DFT results

cubic BaLaTi2O6 in Fm-3m by LDA → density of states within about 0.2 eV of the Fermi energy 0.246 states/eV per atom, Voigt–Reuss–Hill shear modulus 112.6 GPa, Hill-averaged Young's modulus 286.1 GPa, C11 378.4 GPa, C12 122.0 GPa, C44 103.3 GPa
tetragonal Mg2ZrSnO6 in I4/m by PBEsol → lowest zone-centre optic mode frequency (negative when imaginary) -276.0 cm^-1
rhombohedral Sc2ZnO4 in R3m by TPSS → calculated minimum direct energy gap 2.999 eV
MoSeTe in P-6m2 by rev-vdW-DF2 → calculated minimum direct energy gap 0.598 eV
CuZnS2 in P3m1, +2% biaxial strain in the (0001) plane by PET-MAD-S 1.6 (machine-learned potential) → cell volume per atom 18.9 Å³/atom
rhombohedral ordered AlP0.5As0.5 in R3m by PBEsol → directionally averaged hole effective mass (harmonic mean) 0.278 m0, Voigt–Reuss–Hill shear modulus 42.49 GPa, Hill-averaged Young's modulus 108.1 GPa, C11 144.2 GPa, C12 51.21 GPa
trigonal YScAlN3 in P3m1, +1.2% uniaxial strain along [1-100] by PET-OMAD-S (machine-learned potential) → strain-induced change in total energy 1.364 meV per atom, uniaxial stress σ (positive in tension) 3.159 GPa
TiTaC2 in Fd-3m by PBE (remark: doubtful: it includes the strain energy of another functional's geometry) → formation energy from the elements -0.83 eV per atom